DFT results

| compound | space group | system | theory | remark | result |
|---|---|---|---|---|---|
| beta-Ga2O3 | C2/m | Os on Ga's site, charge +1, spin 1, on the Ga site with 6 O at a mean 2.00 Å, about Cs symmetry, nucleus: Ga with 6 O at 1.91 to 2.16 Å, 3.14 Å from the atom with the most spin, mean of 2 alike | DD-PBE0 on HSE06 geometries | - | ⁶⁹Ga nuclear quadrupole coupling eQV_zz/h 12.6 MHz; site spin magnetisation (Voronoi-cell integration) 0.007 electrons |
| bare Rh(111) slab | - | surface Rh atom (bonded to 9 Rh, and to O of the adsorbate; 0.1 Å above the adsorbate-free surface's top heavy atom; one of 2 alike) beside reacted Cr(CO)6 (split into C4CrO4 (on Rh) and 2 × CO (on Rh)), coverage 1.01 per nm² | PBEsol ΔSCF on r²SCAN+rVV10 geometries | its lab check passed, but had no case like this; other products may be lower | Rh 3d5/2 BE (vs. E_F, one-point calibration to experiment) 306.92 eV; Rh 3d5/2 binding energy shift relative to the substrate peak -0.30 eV |